Computed values

Formula & Symmetry & Case & Method & Remark & Result \\
\hline
TlPd₂Ni & P4/mmm & - & DFT-PBEsol & - & N(E) within ~0.4 eV of E_F 1.082 states/eV per atom; spin polarization near E_F -31.32 %; largest atomic spin magnetic moment 0.418 Bohr magnetons \\
Pd5Bi2 & P-1 & - & DFT-r2SCAN & - & N(E) within ~0.4 eV of E_F 0.463 states/eV per atom \\
Pt2Si & P31m & Al substituting for Pt (11-fold site), 1 in 18 & DFT-PBEsol & - & N(E) within ~0.4 eV of E_F 0.197 states/eV per atom \\
SnRh₂ & Pnma & - & HSE12 & - & N(E) within ~0.4 eV of E_F 0.454 states/eV per atom \\
Hf2TiNi2 & C2/m & Pd substituting for Ni, 1 in 14 & HSEsol & doubtful: the cells may differ in a second way, such as a distortion that only some of them made, so their differences needn't come from the stated change & N(E) within ~0.4 eV of E_F 0.749 states/eV per atom \\
SrMg2Zn9 & C2/m & neutral Zn vacancy (site 1 of 3), 36-atom cell & DFT-r2SCAN & - & N(E) within ~0.4 eV of E_F 0.254 states/eV per atom \\
AuRuNb₆ & Pm-3 & Au-site Ag, 1 in 4 & r2SCAN+SOC & - & N(E) within ~0.4 eV of E_F 0.761 states/eV per atom \\
AlRu₄Ti₅ & P4/mmm & neutral Al monovacancy, 40-atom cell & DFT-PBEsol & - & N(E) within ~0.4 eV of E_F 0.463 states/eV per atom \\
ReW₃S₂Se₆ & Pm & neutral Se monovacancy (site 1 of 6), 24-atom cell & optB88-vdW & doubtful: the cells may differ in a second way, such as a distortion that only some of them made, so their differences needn't come from the stated change & N(E) within ~0.4 eV of E_F 0.271 states/eV per atom \\
Cu6Zn5Ge & P2/m & - & DFT (LDA) & - & N(E) within ~0.4 eV of E_F 0.264 states/eV per atom \\
Ir₄Mg₈Sr & I4/mmm & neutral Mg-on-Ir antisite, 52-atom cell & DFT-r2SCAN & - & N(E) within ~0.4 eV of E_F 0.563 states/eV per atom \\
AlB2-type MgB2 & P6/mmm & Ge substituting for Mg, 1 in 8 & r2SCAN-L & - & N(E) within ~0.4 eV of E_F 0.214 states/eV per atom \\
Al₂Zn₂Y & I4/mmm & Al-site In, 1 in 10 & HSEsol & - & N(E) within ~0.4 eV of E_F 0.219 states/eV per atom \\
Pt₄TiS₁₀ & P-3m1 & neutral S monovacancy (site 1 of 5), 45-atom cell & rVV10 & - & N(E) within ~0.4 eV of E_F 0.237 states/eV per atom \\
In₅NAsPSb₂ & Pm & - & DFT-PBEsol & - & N(E) within ~0.4 eV of E_F 0.128 states/eV per atom \\
ruthenium monosulfide & - & neutral Ru monovacancy in a sheet, 36-atom cell & vdW-DF3-opt2 & - & N(E) within ~0.4 eV of E_F 0.333 states/eV per atom \\
Cu2ZnGaTe4 & I-42m & Co substituting for Cu, 1 in 8 & DFT-r2SCAN & - & N(E) within ~0.4 eV of E_F 0.379 states/eV per atom; spin polarization near E_F 4.74 %; net spin magnetisation per cell 2.616 Bohr magnetons; largest atomic spin magnetic moment 2.280 Bohr magnetons \\
HfZr3Bi4 & Pmmn & Mg substituting for Bi (site 1 of 3), 1 in 16 & DFT-r2SCAN & - & N(E) within ~0.4 eV of E_F 0.555 states/eV per atom \\
Al₅Ag₃ & P2/m & - & DFT-r2SCAN & - & N(E) within ~0.4 eV of E_F 0.290 states/eV per atom \\
In₄Ca₉N & P-1 & - & HISS & - & N(E) within ~0.4 eV of E_F 0.523 states/eV per atom \\
Hf2S3 & R-3 & neutral S vacancy, 30-atom cell & DFT-r2SCAN & - & N(E) within ~0.4 eV of E_F 0.390 states/eV per atom \\
SnAg₃ & P6₃/mmc & - & DFT (LDA) & - & N(E) within ~0.4 eV of E_F 0.272 states/eV per atom \\
Ga₂Ti₆N & P4/mmm & neutral Ga-on-Ti antisite (14-fold site), 36-atom cell & r2SCAN+SOC & - & N(E) within ~0.4 eV of E_F 0.962 states/eV per atom \\
HfY₄CN₄ & I4/m & - & GAM & - & N(E) within ~0.4 eV of E_F 0.134 states/eV per atom; mixing energy relative to Y₄HfN₅ and Y₄HfC₅ in the I4/m structure -49.65 meV atom⁻¹ \\
PuIr2 & Fd-3m & - & DFT-r2SCAN & - & N(E) within ~0.4 eV of E_F 1.555 states/eV per atom; spin polarization near E_F 68.76 %; largest atomic spin magnetic moment 5.027 Bohr magnetons \\
RuZr₆Te₂ & P31m & neutral Te self-interstitial, 27-atom cell & EV93 & - & N(E) within ~0.4 eV of E_F 0.729 states/eV per atom \\
AlPdPt₆ & P4/mmm & - & MS-B86bl & - & N(E) within ~0.4 eV of E_F 0.888 states/eV per atom \\
Cr₄NbHf & F-43m & Cr-site Co, 1 in 16 & vdW-DF2 & - & N(E) within ~0.4 eV of E_F 1.068 states/eV per atom \\
SnLa₂Ge₂ & P4/mbm & neutral Sn-on-Ge antisite, 30-atom cell & r2SCAN+D3(BJ)-ATM & - & N(E) within ~0.4 eV of E_F 0.429 states/eV per atom \\
Au₂Mg₂Ca & I4/mmm & Ca-site Cd, 1 in 5 & DFT-HSE06 & - & N(E) within ~0.4 eV of E_F 0.333 states/eV per atom \\
Mo₅Nb₃CN₇ & Pm & neutral Nb monovacancy (site 1 of 3), 32-atom cell & DFT-PBEsol & - & N(E) within ~0.4 eV of E_F 0.311 states/eV per atom \\
Cu₄PtTi & F-43m & Ti-site Hf, 1 in 4 & DFT-PBEsol & - & N(E) within ~0.4 eV of E_F 0.486 states/eV per atom \\